Cs₃Li₃P₂ [R3̄m, rhombohedral] by PBEsol => mean atomic volume 30.7 A^3/atom
TiNb2AlC2 [P3m1] by PBEsol (remark: without LO-TO splitting) => highest-frequency Γ mode without LO–TO splitting 662 cm^-1